Formula, Space group, System, Theory, Remark, Midgap formation energy [eV]
triclinic C15H10Cl2O, "P-1, no. 2", "Cl vacancy (V_Cl), 2i site, fractional coordinates 0.07, 0.94, 0.11, in equilibrium with the competing phases the host would decompose into", r2SCAN+rVV10 with HSE06 band edges, further charges may be stable, 2.12